r²SCAN+rVV10 gives LiGdGe30Te24Se8 [Cm] a density of 5.92 g/cm³ and a cohesive energy of 3.43 eV/atom.
r2SCAN meta-GGA predicts that trigonal MgZrF6 [P312] has a density of 3.61 g/cm³, an energy above competing phases of 18 meV/atom and a cohesive energy of 5.52 eV/atom.
r2SCAN meta-GGA predicts that Ba3GaO [Pm-3m] has a density of 5.16 g/cm³, an energy above competing phases of 23 meV/atom, a cohesive energy of 3.65 eV/atom and a states at Fermi level of 0.70 per eV per atom.
r²SCAN+rVV10 predicts that Na17Li3H2(CH3)2(CN2)8 [P1] has a density of 2.01 g/cm³, an energy above competing phases of 48 meV/atom and a cohesive energy of 4.14 eV/atom.
r2SCAN meta-GGA gives orthorhombic CaMgB4 [Cmmm] a density of 2.70 g/cm³, an energy above competing phases of 190 meV/atom, a cohesive energy of 4.96 eV/atom and a states at Fermi level of 0.21 per eV per atom.
r²SCAN+U gives Ba15BiCu8W8O48 [P1] a density of 7.67 g/cm³, an energy above competing phases of 23 meV/atom and a states at Fermi level of 0.08 per eV per atom.
r²SCANh predicts that monoclinic GdCu8Cd3GaGe3Te4Se12 [Cm] has a density of 5.84 g/cm³ and an energy above competing phases of 49 meV/atom.
r2SCAN meta-GGA predicts that tetragonal NdMgAl44Si14 [P4/m] has a density of 3.05 g/cm³, an energy above competing phases of 182 meV/atom and a states at Fermi level of 0.38 per eV per atom.
r²SCAN+U gives BiFe2O5 [Pbam] a density of 6.93 g/cm³, an energy above competing phases of 47 meV/atom and a states at Fermi level of 0.14 per eV per atom.
r²SCAN+rVV10 predicts that hexagonal InS [P6_3/mmc] has a density of 4.61 g/cm³, an energy above competing phases of 14 meV/atom and a cohesive energy of 3.54 eV/atom. Experiment gives InS (Pnnm) a density of 5.18 g/cm³.
r²SCAN+D4 predicts that monoclinic BiICl4 [C2/c] has a density of 3.90 g/cm³ and an energy above competing phases of 41 meV/atom.
r²SCAN+rVV10 gives monoclinic CuHg2Be2GaTe6 [P2_1] a density of 6.63 g/cm³, an energy above competing phases of 30 meV/atom and a cohesive energy of 2.90 eV/atom.
r²SCAN+U gives monoclinic V2Mo3O12 [C2/c] a density of 3.28 g/cm³ and an energy above competing phases of 10 meV/atom.
r²SCAN+rVV10 gives orthorhombic NaCdAlAs2 [Cmc2_1] a density of 4.37 g/cm³, an energy above competing phases of 91 meV/atom and a cohesive energy of 2.92 eV/atom.
r2SCAN meta-GGA gives orthorhombic BaAg [Pnma] a density of 5.63 g/cm³, an energy above competing phases of -21 meV/atom, a cohesive energy of 2.72 eV/atom and a states at Fermi level of 0.67 per eV per atom. In the lab, BaAg (Pnma) shows a density of 5.68 g/cm³ (FeB type, X-ray diffraction).
r²SCAN+rVV10 gives orthorhombic Cs2Hg3Te4 [Ibam] a density of 6.67 g/cm³, an energy above competing phases of -15 meV/atom and a cohesive energy of 2.16 eV/atom.